- gas-phase proton-transfer reaction MoH₂Cl₃ + H₂ → MoH₃Cl₂ + HCl: PBE0-D3(BJ) on a saddle from the learned potential OrbMol-v2 (remark: not checked against measurements; DFT didn't confirm this saddle) ΔEel(TS) vs. isolated reactants for the S = 1/2 path 93.3 kJ/mol
- gas-phase abstraction from TaBr₅ by GeH₃ to form TaBr₄ and GeH₃Br: PW6B95-D3(BJ) on a saddle from the learned potential OrbMol-v2 (remark: not checked against measurements; DFT didn't confirm this saddle; strong spin-orbit coupling is left out) ΔEel(TS) vs. isolated reactants for the S = 1/2 path -66.1 kJ/mol
- gas-phase proton-transfer reaction PtF₆ + CH₃SH → Pt(CH₃S)F₅ + HF: r²SCAN-D4 on a saddle from the learned potential OrbMol-v2 (remark: not checked against measurements; DFT didn't confirm this saddle; strong spin-orbit coupling is left out) electronic energy of the transition state for step 1 of 2 with respect to the separated reactants, triplet pathway -142.6 kJ/mol
- oxidative addition reaction Pt(CH₃)₂(CO)₂ + Cl₂ → Pt(CH₃)₂Cl₂(CO)₂ in the gas phase: PBE0-D3(BJ) on a saddle from the learned potential OrbMol-v2 (remark: not checked against measurements; DFT didn't confirm this saddle) electronic energy change from the separated reactants to the transition structure on the singlet potential energy surface 102.8 kJ/mol
- vapor-phase ligand metathesis of WOCl₄ with Ga(CH₃)₃ giving WO(CH₃)Cl₃ and Ga(CH₃)₂Cl: PBE0-D3(BJ) on a saddle from the learned potential OrbMol-v2 (remark: not checked against measurements; DFT didn't confirm this saddle) relative electronic energy of the singlet TS for step 1 of 2 (separated reactants taken as zero) -18.6 kJ/mol